formula & symmetry & method & result \\
\hline
tetragonal Mg-In-Sn compound Mg9InSn2 & P4/mmm, #123 & DFT-r2SCAN & 5s orbital population per In atom (occupied states) 1.7; centroid of the occupied In 5s PDOS (E_F = 0) -5.61 eV; 5p orbital population per In atom (occupied states) 3.6; centroid of the occupied In 5p PDOS (E_F = 0) -2.46 eV; 5s orbital population per Sn atom (occupied states) 1.8; centroid of the occupied Sn 5s PDOS (E_F = 0) -7.51 eV \\
orthorhombic scandium indium plutonium oxide Sc2InPuO8 & Cmmm, #65 & r2SCAN+U & 3d orbital population per Sc atom (occupied states) 1.1; band center ε_3d − E_VBM of occupied Sc states -2.36 eV; 5s orbital population per In atom (occupied states) 0.5; band center ε_5s − E_VBM of occupied In states -4.87 eV; 5p orbital population per In atom (occupied states) 0.7; band center ε_5p − E_VBM of occupied In states -3.08 eV \\
tetragonal La-Mn-Ga compound La2MnGa10 & I4/mmm, #139 & DFT-r2SCAN & 5d orbital population per La atom (occupied states) 2.1; centroid of the occupied La 5d PDOS (E_F = 0) -2.83 eV; 4f orbital population per La atom (occupied states) 0.2; centroid of the occupied La 4f PDOS (E_F = 0) -1.42 eV; 3d orbital population per Mn atom (occupied states) 5.7; centroid of the occupied Mn 3d PDOS (E_F = 0) -2.58 eV \\
cubic Sc-Rh-Al compound Sc4RhAl & F-43m, #216 & DFT-r2SCAN & 3d orbital population per Sc atom (occupied states) 1.8; centroid of the occupied Sc 3d PDOS (E_F = 0) -1.56 eV; 4d orbital population per Rh atom (occupied states) 8.5; centroid of the occupied Rh 4d PDOS (E_F = 0) -3.02 eV; 3p orbital population per Al atom (occupied states) 2.7; centroid of the occupied Al 3p PDOS (E_F = 0) -2.44 eV \\